[r2SCAN+U shifted to the HSE06 gap] GeMn3Na3O8 (C2/m): RI at 589 nm (vibration direction 58° from a) = 1.76, n (λ = 589 nm, E at 26° to c) = 1.98, n(589 nm, E nearly ⊥ ac) = 2.14
[r2SCAN+rVV10 shifted to the HSE06 gap] samarium tribromide (SmBr3) (Cmcm): RI (long-wavelength limit) = 2.07, high-frequency dielectric constant ε∞ = 4.28, RI at 589 nm = 2.13, birefringence Δn at long wavelengths = 0.100, birefringence Δn at 589 nm = 0.112, Abbe no. = 25
[DFT-r2SCAN] CTeY4 (C2/c): Te 5p-band center vs. EF (occupied states) = -4.28 eV
[DFT-r2SCAN] La3Cu4P4F2 (I4/mmm): 5d-projected local density of states at the Fermi level per eV per lanthanum atom = 0.12, 4f-projected local density of states at the Fermi level per eV per lanthanum atom = 0.060, 3d-projected local density of states at the Fermi level per eV per copper atom = 0.11, 3p-projected local density of states at the Fermi level per eV per phosphorus atom = 0.28, 2p-projected local density of states at the Fermi level per eV per fluorine atom = 0.006
[r2SCAN+rVV10] K2TlBiCl6 (R3): electron DOS mass mde = 5.2 m₀, effective density of states in the conduction band at 300 K = 3e+20 per cm³, energy offset of the second conduction band from the first = 0.00 eV, valence-band hole effective mass = 0.65 m₀, valence band DOS mass = 0.62 m₀, effective valence band density of states (300 K) = 1.2e+19 per cm³
[DFT-r2SCAN] NASICON-type O24P6SrTi4: number of electrons in occupied 3d states per Ti atom = 1.9, mean energy of the filled titanium 3d states measured from the valence band edge = -3.76 eV, number of electrons in occupied 3p states per P atom = 1.0, mean energy of the filled phosphorus 3p states measured from the valence band edge = -5.04 eV, number of electrons in occupied 2p states per O atom = 5.0, mean energy of the filled oxygen 2p states measured from the valence band edge = -2.74 eV
[DFT-r2SCAN] Ag2Sc13 (P-1): calculated energy band gap = 0.0 eV
[r2SCAN+rVV10] DBTTF (C14H8S4) (P2/c): energy above the convex hull = 211 meV per atom, cohesive energy per atom = 5.23 eV/atom, mass per unit volume = 1.62 g/cm^3
[r2SCAN+rVV10] BiCdCl6Tl (P-31c): calculated energy band gap = 3.8 eV
[DFT-r2SCAN] AuGaLaNi3 (P2/m): Vzz(La) = 11.7 ×10²¹ V/m², La quadrupolar asymmetry parameter ηQ = 0.42, unsigned quadrupole coupling constant (QCC) of La = 58.4 MHz, highest pure quadrupole resonance frequency of lanthanum = 12.3 MHz, Vzz(Ga) = 8.14 ×10²¹ V/m², Ga quadrupolar asymmetry parameter ηQ = 0.31
[DFT-r2SCAN] Au8Cu2Hf (C2/m): unscreened intraband plasma energy = 4.26 eV, minimum Drude plasma frequency over polarization directions = 3.88 eV, LSPR quality factor −ε′/ε″ (λ = 633 nm) = 0.46, solar absorptance at zero transmittance = 36 %, luminous transmittance of a 10 nm thick film = 24 %, spectral extent of optical hyperbolicity = 0.00 eV
[r2SCAN+U] MgMo2O10P2 (P1): ⟨V_Bader⟩(Mg) = 5.0 Å³, ⟨V_Bader⟩(Mo) = 11.3 Å³, ⟨V_Bader⟩(P) = 2.8 Å³, ⟨V_Bader⟩(O) = 15.2 Å³
[r2SCAN+U] FeMnO6Ti2 (P1): elastic shear modulus = 69.0 GPa, Young's modulus = 183 GPa, Poisson's ratio ν = 0.33, mass per unit volume = 4.66 g/cm^3, bulk modulus = 176 GPa, universal elastic anisotropy (AU) = 0.37
[DFT-r2SCAN] In3IrLa (Pnma): calculated electronic band gap Eg with SOC included = 0.00 eV
[DFT-r2SCAN] Al5FeRu6 (Cmmm): maximum spin moment within an atomic sphere = 2.88 μ_B
[r2SCAN+rVV10] K2YbCuCl6 (Fm-3m): volume = 26 Å³ per atom